[DLPNO-CCSD(T)/CBS//B3LYP-D4 plus ωB97M-V/SMD solvation] aqueous reaction HF + H4O4Si2 (SMILES O[Si]1(O)O[SiH2]O1) → SiF(OH)2(OSiH2OH), un-ionized molecules at 1 M in pure water, without explicit solvation (remark: checked against only a few measurements; the continuum hydrates HF too weakly): Gibbs energy of reaction at 25 °C = -118.9 kJ/mol
[PBE0-D3(BJ)/SMD//B3LYP-D4] formation of SiF(OH)3 and Ge(OH)4 from HF and Si(OH)3(OGe(OH)3) in an aqueous medium, un-ionized molecules at 1 M in pure water, without explicit solvation (remark: checked against only a few measurements; the continuum hydrates HF too weakly): Gibbs energy of reaction at 25 °C = -37.1 kJ/mol
[r2SCAN-D4/SMD//B3LYP-D4] reaction H2O + SiF2(OH)(OSiH3) → SiH3(OH) + SiF2(OH)2 in aqueous solution, un-ionized molecules at 1 M in pure water, without explicit solvation (remark: checked against only a few measurements): Gibbs energy of reaction at 25 °C = 0.1 kJ/mol
[ωB97M-V/C-PCM//B3LYP-D4] reaction HF + GeHF(GeH3)2 → GeHF2(GeH3) + GeH4 in aqueous solution, un-ionized molecules at 1 M in pure water, without explicit solvation (remark: checked against only a few measurements): Gibbs energy of reaction at 25 °C = -38.4 kJ/mol
[r2SCAN-D4/SMD//B3LYP-D4] reaction HCl + In(OH)2(NH2)(H2O) → NH3 + InCl(OH)2(H2O) in aqueous solution, un-ionized molecules at 1 M in pure water, without explicit solvation (remark: checked against only a few measurements): Gibbs energy of reaction at 25 °C = -55.3 kJ/mol
[ωB97M-V/C-PCM//B3LYP-D4] reaction HF + Si(NH2)3(SiH3) → SiF(NH2)3 + SiH4 in aqueous solution, un-ionized molecules at 1 M in pure water, without explicit solvation (remark: checked against only a few measurements): Gibbs energy of reaction at 25 °C = -174.7 kJ/mol
[ωB97M-V/C-PCM//B3LYP-D4] reaction H2O2 + GeH(OH)(SiH3)2 → H2O + GeH(OH)(SiH3)(OSiH3) in aqueous solution, un-ionized molecules at 1 M in pure water, without explicit solvation (remark: checked against only a few measurements): Gibbs energy of reaction at 25 °C = -446.5 kJ/mol
[r2SCAN-D4/SMD//B3LYP-D4] reaction HF + SiH3(GeH3) → GeH3F + SiH4 in aqueous solution, un-ionized molecules at 1 M in pure water, without explicit solvation (remark: checked against only a few measurements; the continuum hydrates HF too weakly): Gibbs energy of reaction at 25 °C = -37.9 kJ/mol
[ωB97M-V/C-PCM//B3LYP-D4] reaction Si(CH3)3(NHSiH3) + H2O → Si(OH)(CH3)3 + SiH3(NH2) in aqueous solution, un-ionized molecules at 1 M in pure water, without explicit solvation (remark: checked against only a few measurements): Gibbs energy of reaction at 25 °C = -43.5 kJ/mol
[r2SCAN-D4/SMD//B3LYP-D4] aqueous reaction H3PO4 + H6O10Si6 (SMILES O[Si]12O[SiH]3O[SiH]4O[SiH](O3)O[SiH](O[SiH](O4)O1)O2) → H9O14PSi6 (SMILES O=P(O)(O)O[Si]1(O)O[SiH]2O[SiH]3O[SiH](O)O[SiH](O3)O[SiH](O2)O1), un-ionized molecules at 1 M in pure water, without explicit solvation (remark: checked against only a few measurements): Gibbs energy of reaction at 25 °C = 18.5 kJ/mol
[r2SCAN-D4/SMD//B3LYP-D4] aqueous reaction HF + H14OSi9 (SMILES O[Si]12[SiH2][SiH]3[SiH2][SiH]([SiH2][SiH]1[SiH2]3)[SiH2]2) → H15FOSi9 (SMILES O[Si]1(F)[SiH2][SiH]2[SiH2][SiH2][SiH2][SiH]([SiH2]2)[SiH2]1), un-ionized molecules at 1 M in pure water, without explicit solvation (remark: checked against only a few measurements; the continuum hydrates HF too weakly): Gibbs energy of reaction at 25 °C = -102.9 kJ/mol
[r2SCAN-D4/SMD//B3LYP-D4] reaction H2O + SiH(SiH3)3 → SiH(OH)(SiH3)2 + SiH4 in aqueous solution, un-ionized molecules at 1 M in pure water, without explicit solvation (remark: checked against only a few measurements): Gibbs energy of reaction at 25 °C = -52.9 kJ/mol
[r2SCAN-D4/SMD//B3LYP-D4] formation of Ti(OH)3(NH2) and Ti(OH)4 from H2O and Ti(OH)3(NHTi(OH)3) in an aqueous medium, un-ionized molecules at 1 M in pure water, without explicit solvation (remark: checked against only a few measurements): Gibbs energy of reaction at 25 °C = -77.0 kJ/mol
[r2SCAN-D4/SMD//B3LYP-D4] reaction H3PO4 + Si(OH)2(NHSiH3)(CH2SiH3) → SiH3(NH2) + Si(OH)2(CH2SiH3)(OP(O)(OH)2) in water, un-ionized molecules at 1 M in pure water, without explicit solvation (remark: checked against only a few measurements): Gibbs energy of reaction at 25 °C = -38.5 kJ/mol
[r2SCAN-D4/SMD//B3LYP-D4] aqueous reaction Si(OH)3(N(CH3)2) + H3PO4 → CH3(NHCH3) + Si(OH)3(OP(O)(OH)2), un-ionized molecules at 1 M in pure water, without explicit solvation (remark: checked against only a few measurements): Gibbs energy of reaction at 25 °C = -58.1 kJ/mol
[DLPNO-CCSD(T)/CBS//B3LYP-D4 plus ωB97M-V/SMD solvation] reaction CH3C(O)OOH + SiH(SiH3)2(SiH2OH) → CH3COOH + SiH(SiH3)2(OSiH2OH) in aqueous solution, un-ionized molecules at 1 M in pure water, without explicit solvation (remark: checked against only a few measurements): Gibbs energy of reaction at 25 °C = -520.0 kJ/mol
[ωB97M-V/SMD//B3LYP-D4] reaction NH2OH + Si(OH)4 → Si(OH)3(ONH2) + H2O in aqueous solution, un-ionized molecules at 1 M in pure water, without explicit solvation (remark: checked against only a few measurements): Gibbs energy of reaction at 25 °C = 14.0 kJ/mol, electronic energy of reaction = 3.4 kJ/mol
[LC-ωPBE-D3(BJ)/SMD//B3LYP-D4] the aqueous reaction HF + [Al(OH)3(NH2)]⁻ → NH3 + [AlF(OH)3]⁻, undissociated molecules at 1 mol/L in pure water, no explicit solvent (remark: checked against only a few measurements; the continuum hydrates HF too weakly; continuum solvation is poor at so high a charge): Gibbs energy of reaction at 25 °C = -140.1 kJ/mol
[DLPNO-CCSD(T)/CBS//B3LYP-D4 plus ωB97M-V/SMD solvation] aqueous reaction H2O + [Si(OH)3(OAl(OH)3)]⁻ → Si(OH)4 + [Al(OH)4]⁻, un-ionized molecules at 1 M in pure water, without explicit solvation (remark: checked against only a few measurements): Gibbs energy of reaction at 25 °C = 24.9 kJ/mol
[ωB97M-V/C-PCM//B3LYP-D4] aqueous reaction between H2O and the [GeF5]⁻ anion yielding HF and [GeF4(OH)]⁻, un-ionized molecules at 1 M in pure water, without explicit solvation (remark: checked against only a few measurements): Gibbs energy of reaction at 25 °C = 20.6 kJ/mol
[r2SCAN-D4/SMD//B3LYP-D4] reaction H2O + Ti(OH)3(OTiF3) → TiF3(OH) + Ti(OH)4 in aqueous solution, un-ionized molecules at 1 M in pure water, without explicit solvation (remark: checked against only a few measurements): Gibbs energy of reaction at 25 °C = 15.3 kJ/mol
[ωB97M-V/SMD//B3LYP-D4] the aqueous reaction HCl + [Si(OH)3(OGa(OH)3)]⁻ → Si(OH)4 + [GaCl(OH)3]⁻, undissociated molecules at 1 mol/L in pure water, no explicit solvent (remark: checked against only a few measurements): Gibbs energy of reaction at 25 °C = -58.6 kJ/mol, electronic energy of reaction = -48.5 kJ/mol
[PBE0-D3(BJ)/SMD//B3LYP-D4] reaction H2O2 + GeHF(GeH3)2 → H2O + GeHF(GeH3)(OGeH3) in aqueous solution, un-ionized molecules at 1 M in pure water, without explicit solvation (remark: checked against only a few measurements): Gibbs energy of reaction at 25 °C = -351.0 kJ/mol
[ωB97M-V/SMD//B3LYP-D4] reaction H2O + SiF(OH)(OSiH3)2 → HF + Si(OH)2(OSiH3)2 in aqueous solution, un-ionized molecules at 1 M in pure water, without explicit solvation (remark: checked against only a few measurements; the continuum hydrates HF too weakly): Gibbs energy of reaction at 25 °C = 30.9 kJ/mol, electronic energy of reaction = 40.3 kJ/mol
[r2SCAN-D4/SMD//B3LYP-D4] formation of Si(OH)3(OP(O)(OH)2) and SiF3(OH) from H3PO4 and Si(OH)3(OSiF3) in water, un-ionized molecules at 1 M in pure water, without explicit solvation (remark: checked against only a few measurements): Gibbs energy of reaction at 25 °C = 7.5 kJ/mol
[ωB97M-V/C-PCM//B3LYP-D4] reaction Si(OH)2(OSiH3)(CH2CH2CH3) + H2O → Si(OH)3(CH2CH2CH3) + SiH3(OH) in aqueous solution, un-ionized molecules at 1 M in pure water, without explicit solvation (remark: checked against only a few measurements): Gibbs energy of reaction at 25 °C = 7.3 kJ/mol
[LC-ωPBE-D3(BJ)/SMD//B3LYP-D4] the aqueous reaction CH3C(O)OOH + SiH(GeH3)2(SiH3) → CH3COOH + Si(OH)(GeH3)2(SiH3), undissociated molecules at 1 mol/L in pure water, no explicit solvent (remark: checked against only a few measurements): Gibbs energy of reaction at 25 °C = -399.8 kJ/mol
[r2SCAN-D4/SMD//B3LYP-D4] reaction SiF2(OH)(CH3) + HF → CH4 + SiF3(OH) in aqueous solution, un-ionized molecules at 1 M in pure water, without explicit solvation (remark: checked against only a few measurements; the continuum hydrates HF too weakly): Gibbs energy of reaction at 25 °C = -116.0 kJ/mol
[r2SCAN-D4/SMD//B3LYP-D4] reaction CH3C(O)OOH + SiH(SiH3)(OSiH3)2 → CH3COOH + SiH(OSiH3)3 in aqueous solution, un-ionized molecules at 1 M in pure water, without explicit solvation (remark: checked against only a few measurements): Gibbs energy of reaction at 25 °C = -534.7 kJ/mol
[DLPNO-CCSD(T)/CBS//B3LYP-D4 plus ωB97M-V/SMD solvation] the aqueous reaction CH3C(O)OOH + GeH2(OH)(SiH3) → CH3COOH + GeH(OH)2(SiH3), undissociated molecules at 1 mol/L in pure water, no explicit solvent (remark: checked against only a few measurements): Gibbs energy of reaction at 25 °C = -386.1 kJ/mol
[ωB97M-V/C-PCM//B3LYP-D4] reaction H3PO4 + Si(OH)(OSiH3)(NHSiH3)2 → SiH3(NH2) + Si(OH)(OSiH3)(NHSiH3)(OP(O)(OH)2) in water, un-ionized molecules at 1 M in pure water, without explicit solvation (remark: checked against only a few measurements): Gibbs energy of reaction at 25 °C = -32.4 kJ/mol
[DLPNO-CCSD(T)/CBS//B3LYP-D4 plus ωB97M-V/SMD solvation] reaction CH3C(O)OOH + GeH2(GeH3)2 → CH3COOH + GeH2(GeH3)(OGeH3) in aqueous solution, un-ionized molecules at 1 M in pure water, without explicit solvation (remark: checked against only a few measurements): Gibbs energy of reaction at 25 °C = -348.1 kJ/mol